Simulation summary

4H-SiC (P63mc) with In on 6.25% of the C sites (3.0×10²¹ cm⁻³), periodic array of neutral dopants, site beside 4 Si (hexagonal), at the undoped r2SCAN lattice, site symmetry 3m, no spin-orbit coupling by LAK on r²SCAN geometries (remark: not checked against measurements; another form is close in energy, and other methods may prefer it) -> ΔEV on doping (host-core aligned) -0.297 eV, spectral weight retained by the valence band edge 71 %, In character of the VBM 0.3 %, VBM exchange splitting ΔEex (minority − majority) 0.003 eV
beta-Si3N4 in P63/m, Se on N's site, charge -3, on the N site with 3 Si at 1.73 to 1.74 Å, atom: N with 3 Si at 1.69 to 2.00 Å, 2.9 Å from the defect by r²SCAN ΔSCF (remark: such values missed their lab check) -> N 1s core-level shift relative to the same site in the perfect crystal -2.57 eV, N 1s core-level binding energy shift relative to the average over N sites in the perfect crystal -2.47 eV, initial-state contribution to the N 1s core-level shift relative to the same site in the perfect crystal -2.19 eV, ΔEB(N 1s) due to final-state effects (vs. the same site in the pristine host) -0.38 eV
Hf0.5Zr0.5O2:Mg (3.12 cat%) in the monoclinic P21/c phase with compensating V_O on 1.56% of sites, stress-free, one quasi-random Zr16Hf15MgO63 cell by r²SCAN+rVV10 (remark: not checked against measurements) -> shortest lattice parameter of the pseudocubic cell 5.117 Å, intermediate pseudocubic lattice parameter 5.196 Å, largest of the three pseudocubic cell lengths 5.280 Å
amorphous RuAl (a-RuAl), melt-quenched by r²SCAN on PBEsol geometries (remark: one sample is partly crystalline; a learned potential made the glass) -> approx. PDOS_Ru(EF)/ΣPDOS(EF) 97 %, approx. PDOS_Al(EF)/ΣPDOS(EF) 3 %
bare (110)-oriented tungsten surface, ordered monolayer of the amine C8H19N (R-NH2 → RNH2*, R = octyl), 4.04 molecules per nm², 2 per cell by BEEF-vdW on rev-vdW-DF2 geometries (remark: not checked against measurements) -> energy change per molecule on reaction of the gas with the uncoated surface (negative if energy is released) -1.20 eV, work function Φ of the uncoated substrate 5.07 eV
amorphous In-Ga-Zn oxide (In:Ga:Zn = 5:1:3), O atom (bonded to 2 In, 1 Ga and 1 Zn; 3.61 Å from the defect) at interstitial H (charge -1; as a hydroxyl; nearest metals Zn at 2.3 Å, Zn at 2.6 Å, Zn at 2.6 Å, In at 2.7 Å and Ga at 3.0 Å) by r2SCAN (remark: not checked against measurements; a learned potential made the glass; it may ionize in a larger cell; metals trap two of the electrons, and in HSE06 such forms are almost never as stable as charge +1; without the cell's charged background, about 0.2 eV higher per unit of positive charge; with the core hole its sign may differ) -> initial-state O 1s core-level shift (CLS) from the mean O binding energy in the defect-free film 0.91 eV, change in the atom's initial-state O 1s binding energy on introducing the defect -0.26 eV
amorphous oxide with a metal composition of In:Ga:Zn = 3:1:1, In atom (bonded to 5 O and 1 H; to 6 O without the defect; 2.32 Å from the defect) at an O vacancy holding one H (charge -1; as H on metal; the missing O was bonded to 3 In and 1 Ga; nearest metals Ga at 1.7 Å, In at 2.4 Å, In at 2.6 Å, In at 2.9 Å and In at 3.4 Å) by r2SCAN (remark: such values missed their lab check, which had only other elements; a learned potential made the glass; it may ionize in a larger cell; metals trap two of the electrons, and in HSE06 such forms are almost never as stable as charge +1; includes a lasting rearrangement of the glass) -> ¹¹⁵In nuclear quadrupole coupling constant (C_Q) -241 MHz, quadrupolar asymmetry 0.61
gaseous ZnEt(vinyl), name: ethyl(vinyl)zinc by ωB97M-V//ωB97X-D3(BJ) (remark: the ion is at best metastable) -> Zn-centred 4s character of the orbital holding the additional electron in the structurally relaxed anion 31 %, C-centred 2p character of the orbital holding the additional electron in the structurally relaxed anion 14 %, C-centred 2s character of the orbital holding the additional electron in the structurally relaxed anion 7 %, fraction of the relaxed anion's excess-electron orbital outside the occupied free-atom shells 45 %, r_rms of the extra electron's orbital in the relaxed anion 2.9 Å
bare Si(100), with buckled dimers (p(2×2)), Si atom (in C2H6ClSi; bonded to 2 C and Cl, and to Si of the surface) of reacted SiMe2Cl2 (split into C2H6ClSi (on Si) and Cl (on Si)), coverage 0.85 per nm² by r²SCAN on r²SCAN+rVV10 geometries (remark: other products may be lower) -> ground-state Bader charge of Si 2.14 e, Q_Bader of Si (final state, incl. core-hole charge) 1.07 e, adsorbate Bader electron gain in the core-hole state (overstates charge transfer) 0.84
wurtzite ZnO, Cu at the Zn position complexed with H at an interstitial site (Cu_Zn–H_i), charge +1, spin 1/2, about Cs symmetry, nucleus: Cu with 3 O at 1.84 to 1.90 Å and 1 H at 1.99 Å, part of the defect and with the most spin by PBEsol on HSE06 geometries (remark: not checked against measurements; rough, as it's sensitive to the k-mesh) -> ⁶³Cu quadrupole coupling constant CQ -7.17 MHz
Rh(CH2CHCH2)(CO)2 adsorbed on Rh(111) by optB88-vdW//rev-vdW-DF2 (remark: the same calculation in rev-vdW-DF2 missed its lab check) -> binding energy to the surface (negative if bound) -3.25 eV, formation energy w.r.t. Rh(s) + CH4(g) + H2O(g) + H2(g) 4.19 eV
hydroxylated monoclinic HfO2(-111), with 2.3 terminal OH and 2.3 bridging OH per nm², Hf atom (in HfI3; bonded to 3 I, and to 3 O of the surface) of reacted HfI4 (split into HfI3 (on Hf and O) and I (on Hf)), coverage 0.76 per nm² by r²SCAN on r²SCAN+rVV10 geometries (remark: other products may be lower) -> ground-state Bader charge of Hf 2.33 e, Q_Bader of Hf (final state, incl. core-hole charge) 2.23 e, adsorbate Bader electron gain in the core-hole state (overstates charge transfer) 0.39
Ta(CH3)Cl4(ads) → TaCl4(ads) + CH3(ads) on Al3Ta(110) with Al termination by harmonic transition-state theory on rev-vdW-DF2 (remark: this method missed its lab check on barriers; the program warned about an electronic state) -> log10 kb (s⁻¹ per site, unit coverages) at 300 °C 0.1
COOH adsorbed on Mo(110) precovered with 5.3 Br per nm², 1.12 nm² cell by rev-vdW-DF2 (remark: the layer rearranges into a higher form than its reference, and a lower one may exist) -> adsorbate net charge from Bader charge analysis -1.04 e, Δφ on adsorption 0.00 eV, highest harmonic wavenumber of the adsorbate 3593 cm^-1
w-Al0.75Sc0.25N with 6.25% Hf and 2.08% compensating vacancies on the cation sublattice, (0001) film at +1% biaxial strain, one quasi-random Al32Sc12Hf3N48 cell by PBEsol (remark: the same calculation in HSE06 missed its lab check) -> calculated band gap (counting any defect levels) 2.5 eV
β-Ga2O3, As at the O position (AsO), charge 0, spin 1/2, on the O site with 3 Ga at a mean 1.91 Å, about Cs symmetry, nucleus: Ga with 4 O at 1.84 to 1.87 Å, 3.02 Å from the atom with the most spin, mean of 2 alike by r²SCAN on HSE06 geometries (remark: this charge is never the stable one; the isotropic part lacks core polarization; in a test radical the isotropic part was over 25% off the all-electron value) -> Fermi contact term for ⁶⁹Ga -31.3 MHz, ⁶⁹Ga anisotropic hyperfine parameter b (A∥ = a + 2b) 1.60 MHz
a-InGaZnO4, O atom (bonded to 1 In, 2 Ga and 1 Zn; 3.86 Å from the defect) at an O vacancy (charge +2; the missing O was bonded to 1 In, 1 Ga and 1 Zn; nearest metals Ga at 2.1 Å, Zn at 2.1 Å, In at 2.5 Å, Ga at 3.0 Å and Zn at 3.4 Å) by r2SCAN (remark: not checked against measurements; a learned potential made the glass; without the cell's charged background, about 0.2 eV higher per unit of positive charge; with the core hole its sign may differ) -> initial-state O 1s core-level shift (CLS) from the mean O binding energy in the defect-free film 0.10 eV, change in the atom's initial-state O 1s binding energy on introducing the defect 0.20 eV
the gas-phase reaction SeMe(NEtMe) → SeMe + NEtMe by PBE0-D3(BJ) -> Se-L bond length in the reactant (L = leaving ligand, bound through N) 1.843 Å, total Wiberg-Mayer bond order to the dissociating ligand 0.95, compliance-based force constant of the bond that breaks 276 N/m, net charge on the dissociating ligand in the undissociated reactant from Bader analysis -0.34 e, vertical electronic dissociation energy (unrelaxed fragments) 222 kJ mol⁻¹
BaAg2Ge2 in I4/mmm, #139, r2SCAN structure by LAK -> ρλ along the a axis at constant λ 18.2 ×10⁻¹⁶ Ω m², product of bulk resistivity and electron mean free path for current along c, with constant mean free path 12.0 ×10⁻¹⁶ Ω m², resistivity scaling figure of merit ρλ (constant-λ approximation, from orientation-averaged σ) 15.5 ×10⁻¹⁶ Ω m²
wurtzite GaN with In on 16.7% of the cation sites, (0001) film at 0% biaxial strain, one quasi-random Ga40In8N48 cell by r2SCAN (remark: not checked against measurements) -> electromechanical coupling coefficient k_t² 1.9 %
anatase TiO2 with 2 Y for Ti and 1 O vacancy in 12 formula units, lowest arrangement found, stress-free, space group P1, the ideal anatase cell's axes a ≤ b, single domain at 0 K and fixed strain by PBEsol (remark: the same calculation in r2SCAN+rVV10 missed its lab check; the cell is polar, so this may be a frozen ferroelectric's response) -> smallest principal component of the static permittivity tensor 20.9, principal static dielectric constant ε2 (ε1 ≤ ε2 ≤ ε3) 29.4, maximum static dielectric eigenvalue ε_max 51.1
polar Pca2₁ phase of ZrO2 with 6.25 cat.% Al and compensating vacancies on 1.56% of O sites, clamped to the polar phase's (001) plane at -2% biaxial strain, in its own lowest orientation, one quasi-random Zr30Al2O63 cell by HSE06 on r²SCAN+rVV10 geometries (remark: not checked against measurements) -> calculated band gap (counting any defect levels) 5.1 eV
O vacancy in TaN(001)/a-HfO2/TaN(001), 2.1 Å from the electrode's outer plane at interface 1, at a site bonded to 3 Hf + 1 Ta, 8.0×10¹³ per cm² by LAK (remark: one site in one model; not checked against measurements) -> defect formation energy at the electrode Fermi level, referenced to O2 molecules 6.50 eV, E_scav(O), this site → interstitial in the electrode interior (negative = exothermic) 5.39 eV, E_scav(O), this site → pre-existing V_N in the electrode (negative = exothermic) 5.10 eV, reaction energy for moving this site's oxygen atom to the nearer interface (negative = exothermic) 1.23 eV
zinc-blende CdS in F-43m, interstitial C by r²SCAN with HSE06 band edges (remark: a lower state may be missing; an unsure finite-size correction) -> 0–0 transition energy for electron capture starting from charge state +3 1.27 eV, relaxation energy E_rel (electron capture, initial charge +3) 1.36 eV